DFT results

According to LAK, Rb2TeBr2Cl2I2 (space group C2/m) has a directionally averaged hole effective mass (harmonic mean) of 1.056 m_0.
At the PBEsol level, Ra2SrPo3 (space group P-3m1) shows a directionally averaged hole effective mass (harmonic mean) of 0.279 m_0, a G_VRH of 15.46 GPa, a Hill-averaged Young's modulus of 39.26 GPa, an elastic stiffness coefficient c11 of 47.45 GPa and an elastic stiffness coefficient c12 of 15.23 GPa.
According to r2SCAN+rVV10, an atomically thin sheet of Mg2VI6 (space group C2/m) (1 ML) has a directionally averaged hole effective mass (harmonic mean) of 3.751 m_0 and a highest spin moment of any atom of 2.791 μB.
According to PBEsol, MgZnSe2 (space group Pmc21) has a directionally averaged hole effective mass (harmonic mean) of 0.378 m_0, a G_VRH of 19.19 GPa, a Hill-averaged Young's modulus of 51.59 GPa, a polycrystalline Poisson's ratio ν (Hill average) of 0.344 and a speed of sound (longitudinal, polycrystalline) of 4.363 km/s.
At the PBEsol level, GaAl2As3 (space group Pmn21) shows a directionally averaged hole effective mass (harmonic mean) of 0.216 m_0, a G_VRH of 40.11 GPa, a Hill-averaged Young's modulus of 101.5 GPa, a polycrystalline Poisson's ratio ν (Hill average) of 0.265 and a theoretical Vickers hardness (Hv, empirical model) of 6.056 GPa.
At the rVV10 level, an atomically thin sheet of HfNAt (space group Pmmn) (2-layer-thick film) shows a directionally averaged hole effective mass (harmonic mean) of 0.209 m_0.
According to PBEsol, PbSi2Ge2O9 (space group Ama2) has a directionally averaged hole effective mass (harmonic mean) of 3.070 m_0.
According to rev-vdW-DF2, HfPt2Se4TeS (space group P1) has a directionally averaged hole effective mass (harmonic mean) of 0.776 m_0.
At the r2SCAN+D3(BJ) level, K2CuIrH6 (space group P-3m1) (remark: doubtful) shows a directionally averaged hole effective mass (harmonic mean) of 2.021 m_0.
At the r2SCAN+D3(BJ) level, Ga6Te5Se (space group Cm) shows a directionally averaged hole effective mass (harmonic mean) of 0.381 m_0.
At the r2SCAN+D4 level, CdBr2 (space group P63mc) (remark: doubtful) shows a directionally averaged hole effective mass (harmonic mean) of 1.158 m_0.
At the r²SCAN level, Mg2Zn4S5Te (space group Cm) shows a directionally averaged hole effective mass (harmonic mean) of 0.404 m_0.
According to r²SCAN, AgZnPS4 (space group I-4) has a directionally averaged hole effective mass (harmonic mean) of 0.818 m_0.
According to r2SCAN+D3(BJ), NiO2 (space group P63mc) has a directionally averaged hole effective mass (harmonic mean) of 3.675 m_0.
At the PBEsol level, Ba2CN2Br2 (space group C2/m) (remark: doubtful) shows a directionally averaged hole effective mass (harmonic mean) of 2.037 m_0.
According to LDA, AlIn2As3 (space group Cmc21) has a directionally averaged hole effective mass (harmonic mean) of 0.070 m_0.
According to LMBJ, Ti2N2S (space group Cmc21) (remark: doubtful) has a directionally averaged hole effective mass (harmonic mean) of 1.598 m_0.
According to SG4, Fr2KCl3 (space group P-3m1) (remark: doubtful) has a directionally averaged hole effective mass (harmonic mean) of 2.487 m_0.
According to r²SCAN, MgTa2O6 (space group C2/m) (remark: doubtful) has a directionally averaged hole effective mass (harmonic mean) of 2.780 m_0.
According to TASK, TiSiO4 (space group I41md) has a directionally averaged hole effective mass (harmonic mean) of 1.463 m_0.
According to PBEsol, InSbS (space group Cm) has a directionally averaged hole effective mass (harmonic mean) of 0.527 m_0.
According to r²SCAN, Sc7Ga5Ge6O30 (space group P1) (remark: doubtful) has a directionally averaged hole effective mass (harmonic mean) of 3.048 m_0.
According to r²SCAN, Sr2Sc4SO7 (space group C2/m) has a directionally averaged hole effective mass (harmonic mean) of 0.564 m_0 and a mixing energy relative to SrSc2O4 and SrSc2S4 in the Cmcm structure of 30.87 meV per atom.
According to MVS, Sr2HfTiO6 (space group I4/m) (remark: doubtful) has a directionally averaged hole effective mass (harmonic mean) of 1.728 m_0.